First-principles data

DFT (LDA) run on GaZnScCa(110) slab (F-43m), 9.7 Å film finished: vacuum work function = 2.6 eV
DFT-PBEsol run on Ni6Pd (I4/mmm), Au-for-Ni substitution (AuNi) (site 2 of 3), 1 in 30 finished: density of states N(E) averaged over approximately E_F ± 0.4 eV = 1.509 states/eV per atom, spin polarization near E_F = -63.04 %, total spin magnetic moment of the cell = 19.43 μ_B, largest local magnetic moment (spin contribution) = 0.691 μ_B
HSE12s run on Pd2BaSb2(100) slab (P4/nmm), 4.7 Å film finished: calculated energy band gap = 0.0 eV
DFT-PBEsol run on VRu3 (Pm-3m), (111) surface, 13.0 Å film finished: calculated energy band gap = 0.0 eV
DFT-HSE06 run on In5Rh2Ba, (010)-oriented slab, about 8 Å thick (on the ordered crystal's own axes) finished: density of states N(E) averaged over approximately E_F ± 0.2 eV = 0.503 states/eV per atom
DFT-HSE06 run on NaIrS2 (P-3m1), (11-20) surface, 3.6 Å film (remark: doubtful) finished: vacuum work function = 4.8 eV
r2SCAN+SOC run on YIrBi (P-62m) finished: density of states N(E) averaged over approximately E_F ± 0.2 eV = 0.469 states/eV per atom
r2SCAN+D3(BJ)-ATM run on Y2Sc3In3N8 (Cmm2), C substituting for N (next to 1 In, 3 Sc and 2 Y), 1 in 16 finished: calculated largest E_g near the Fermi energy = 0.721 eV, calculated E_gap (HOMO-LUMO) = 0.500 eV
mBEEF run on PtBaGe3 (I4mm), Bi-for-Ge substitution (BiGe) (5-fold site), 1 in 15 finished: density of states N(E) averaged over approximately E_F ± 0.4 eV = 0.328 states/eV per atom
DFT-r2SCAN run on Zn8Ti3Zr (P3m1), neutral Ti vacancy defect (VTi) (next to 3 Ti, 12 Zn and 1 Zr), 36-atom cell, from the pure elements finished: formation energy E_f = 2.6 eV
DFT-r2SCAN run on SrPtPdO6 (P312), (11-20) surface, 5.2 Å film finished: ionization potential = 6.6 eV
rev-vdW-DF2 run on Rh4TiLa2Si3 (C222), As-for-Si substitution (AsSi) (4-fold site), 1 in 9 finished: density of states N(E) averaged over approximately E_F ± 0.4 eV = 0.657 states/eV per atom
DFT-PBEsol run on PtCoSr2O6(100) slab (I4/m), 10.5 Å film finished: density of states N(E) averaged over approximately E_F ± 0.2 eV = 0.516 states/eV per atom, spin polarization near E_F = -33.71 %, largest local magnetic moment (spin contribution) = 1.894 μ_B
DFT-r2SCAN run on GdSF (P4/nmm), neutral S vacancy, 24-atom cell, from the pure elements finished: formation energy E_f = 4.6 eV
BEEF-vdW run on Ni3N (P6322), Co-for-Ni substitution (CoNi), 1 in 18 (remark: doubtful: it includes the strain energy of another functional's geometry) finished: substitution energy E_sub = 0.2 eV
DFT-r2SCAN run on Na2YScSe4 (P2/m) finished: lattice parameter a = 6.983 Å, unit cell dimension b = 4.032 Å, lattice parameter c = 7.288 Å
DFT-PBEsol run on Al2Au2MgBa (P-3m1), K-for-Ba substitution (KBa), 1 in 9 finished: density of states N(E) averaged over approximately E_F ± 0.4 eV = 0.440 states/eV per atom
GW (G0W0@PBEsol) run on Zn2CdS2Se(11-20) slab (R3m), 5.9 Å film finished: calculated smallest direct gap = 3.882 eV
DFT-PBEsol run on V7Ti (R-3m), Ta-for-Ti substitution (Ta_Ti), 1 in 4 finished: density of states N(E) averaged over approximately E_F ± 0.4 eV = 1.630 states/eV per atom
MS-PBEl run on Al2Ga2NP3 (P1), neutral Ga vacancy defect (VGa) (next to 4 P), 32-atom cell, from the pure elements (remark: doubtful: it includes the strain energy of another functional's geometry) finished: formation energy E_f = 4.0 eV
DFT-r2SCAN run on Al2Te3(010) slab (Cc), 12.7 Å film finished: calculated energy band gap = 1.4 eV; vs observed: bulk Al2Te3 (hexagonal, P63mc): band gap = 2.3 eV
DFT-HSE06 run on NiAl5 (P-3m1), (11-20) surface, 4.2 Å film (remark: doubtful: it includes the strain energy of another functional's geometry) finished: specific surface energy = 1.3 J/m2
DFT-PBEsol run on Li2TiN2 (P-3m1), (11-20) surface, 6.1 Å film finished: ionization potential = 3.8 eV
DFT-r2SCAN run on AlCu2(10-10) slab (P-3m1), 7.1 Å film (remark: doubtful: the cells may differ in a second way, such as a distortion that only some of them made, so their differences needn't come from the stated change) finished: density of states N(E) averaged over approximately E_F ± 0.2 eV = 0.277 states/eV per atom